Simulation summary

When surface-bound CO on aluminum-terminated Ni2Al3(10-11) is calculated with r²SCAN+rVV10//rev-vdW-DF2 (remark: the same calculation in rev-vdW-DF2 missed its lab check), the binding energy to the surface (negative if bound) is -1.64 eV and the ΔE_form with CH4, H2O and H2 gases as the energy reference is 1.44 eV.
When AlCl3 on the Al-precovered (16.4 atoms nm⁻²), Al/Sc-terminated Al3Sc(111) surface (periodic surface cell of 1.16 square nanometres) is calculated with r²SCAN+rVV10//rev-vdW-DF2 (remark: the same calculation in rev-vdW-DF2 missed its lab check on clean surfaces; the surface itself rearranges; an adsorbed state may be short-lived), the binding energy to the surface (negative if bound) is -1.63 eV and the change in adsorbate binding energy from the clean surface (positive = weakened, negative = strengthened) is 0.22 eV.